Simulation summary

a single Mo adatom at a B step (with a triangular microfacet) of fcc Co(111) by RPBE (remark: the adatom is metastable, as it's lower once it enters or rearranges the surface; functionals disagree on its spin) => nearest-neighbour distance to Co at the foot of the step 2.38 Å, Bader charge at the step's foot 0.38 e, Hirshfeld spin moment, absolute value, at the step's foot 1.07 μ_B